DFT results

Crystal & Space group & Functional & Result \\
\hline
V$_4$W$_5$Cr & P4/mmm, tetragonal & r²SCAN & V/N 14.2 Å³/atom \\
C16H12N2O6Zn & P-1 & r2SCAN+rVV10 & energy separation ΔE to the next valence band 0.07 eV \\
YRu$_3$Si$_2$ & P6/mmm, hexagonal & r²SCAN & Bader volume averaged over Y sites 15.0 Å^3; Bader volume averaged over Ru sites 18.9 Å^3; Bader volume averaged over Si sites 12.0 Å^3 \\
C$_{14}$H$_{10}$Cl$_4$ & P2$_1$, monoclinic & r2SCAN+rVV10 & hull distance 177 meV per atom; atomization energy per atom 4.95 eV/atom; ρ 1.63 g/cm³ \\
HfNbAl & Imma, orthorhombic & r²SCAN & spectral extent of optical hyperbolicity 0.00 eV; average imaginary part of the interband relative permittivity (800–2500 nm) 43 \\
CaPd$_2$As$_2$ & P4/mmm, tetragonal & r²SCAN & DOS(E$_F$) 0.30 per eV per atom \\
Ta$_3$Mo$_2$Rh & Cmmm, orthorhombic & r²SCAN & Ta 5d PDOS per atom integrated over occupied states 3.8; DOS-weighted average of E − E$_F$ over occupied Ta 5d states -2.71 eV; Mo 4d PDOS per atom integrated over occupied states 5.4; DOS-weighted average of E − E$_F$ over occupied Mo 4d states -2.34 eV; Rh 4d PDOS per atom integrated over occupied states 8.2; DOS-weighted average of E − E$_F$ over occupied Rh 4d states -3.60 eV \\
YTaRh$_2$ & P4/mmm, tetragonal & r²SCAN & real part of the dielectric function at 633 nm 3.4; imaginary part of the dielectric constant at a wavelength of 633 nm 22 \\